Computed values

At the MACE-MPA-0 (machine-learned potential) level, BSiSbN$_{4}$ [R3] shows an energy of formation of -0.4 eV/atom.
According to MS0, WV3N4 [P3m1] has an energy of formation of -0.6 eV/atom.
According to HSE06, Ca$_{2}$PtAu$_{5}$Al$_{4}$ [Cmmm] has an energy of formation of -0.6 eV/atom.
According to LDA, HfIr$_{2}$Cu [I4/mmm] has an energy of formation of -0.5 eV/atom.
According to SevenNet-0 (machine-learned potential), AgZn2GaS4 [I-42m] has an energy of formation of -0.6 eV/atom.
At the PBEsol level, ordered Hg$_{0.6}$Zn$_{0.4}$Se$_{0.2}$Te$_{0.8}$ [R3m] shows an energy of formation of -0.2 eV/atom.
According to LDA, Sr$_{2}$IrGe [R3m] has an energy of formation of -0.5 eV/atom.
According to SevenNet-0 (machine-learned potential), Ba3P2O8 [R-3m] has an energy of formation of -2.9 eV/atom. Experiment gives it a formation enthalpy of -4174 kJ/mol (298.15 K).
At the r2SCAN level, ordered In$_{0.75}$Ga$_{0.25}$P$_{0.5}$Sb$_{0.5}$ [Cm] shows an energy of formation of -0.3 eV/atom.
At the HSE06 level, ordered In$_{0.5}$Ga$_{0.5}$P$_{0.5}$Sb$_{0.5}$ [Pmm2] shows an energy of formation of -0.2 eV/atom.
According to rev-vdW-DF2, Ti$_{2}$MoAl [P4/mmm] has an energy of formation of -0.3 eV/atom.
At the PBEsol level, Ba$_{2}$HgS$_{2}$Br$_{2}$ [C2/m] shows an energy of formation of -1.7 eV/atom.
At the r2SCAN level, NbMo$_{2}$Cu [P4/mmm] shows an energy of formation of 0.1 eV/atom.
At the LDA level, SrCa2N2 [P-3m1] (remark: doubtful: it includes the strain energy of another functional's geometry) shows an energy of formation of -0.9 eV/atom.
According to LDA, In$_{2}$SnO$_{5}$ [Cmcm] (remark: doubtful: it includes the strain energy of another functional's geometry) has an energy of formation of -1.9 eV/atom.
According to HSE06, BaZn2Si [R-3m] has an energy of formation of -0.1 eV/atom.
At the r²SCAN+rVV10 level, Sc$_{3}$C [R-3c] (remark: doubtful: it includes the strain energy of another functional's geometry) shows an energy of formation of -0.4 eV/atom.
At the HSE06 level, InBNP [P3m1] shows an energy of formation of -0.2 eV/atom.
At the HSE06 level, Zn4CuGaAs [P4/mmm] shows an energy of formation of 0.0 eV/atom.
At the r2SCAN level, HfSn$_{2}$GeO$_{8}$ [Cmmm] shows an energy of formation of -2.3 eV/atom.
According to r2SCAN, Ag₂Fe₂TeS₃ [C2] (remark: not the ground state; doubtful) has an energy of formation of 0.0 eV/atom.
At the PET-OMat-S (machine-learned potential) level, BaAuP [I4$_{1}$md] shows an energy of formation of -0.9 eV/atom.
According to BEEF-vdW, Ba$_{2}$CdIn$_{2}$O$_{6}$ [C2/m] has an energy of formation of -1.7 eV/atom.
At the PBEsol level, Hf2ZrCo3Ni3Ga3 [Imm2] shows an energy of formation of -0.5 eV/atom.